Computed values

delafossite CuInO2 in R-3m, neutral Cu-on-In antisite, under -2% of biaxial strain in the (0001) plane, 28-atom cell, from the pure elements by GGA-PBE → formation energy 2.61 eV
alpha-SnO in P4/nmm, #129, V_O⁰, 32-site supercell, μ_O at the O-rich limit by PBE+D3(BJ) → formation energy 3.89 eV
Ir4SiGe3 in R3, neutral Si-on-Ge antisite, 32-atom cell, from the pure elements by GGA-PBEsol → formation energy -0.90 eV
Ge9Si in Cm, #8, V_Ge⁰ (site 7 of 9), 30-site supercell, μ_Si at the Si-rich limit by GGA-PBE (remark: doubtful: it includes the strain energy of another functional's geometry) → formation energy 1.12 eV